DFT results

## U3HfZr2N6 in C2/m
r²SCAN results
d_NN(Hf–N): 2.25 angstrom
d_NN(Zr–N): 2.29 angstrom
d_NN(U–N): 2.46 angstrom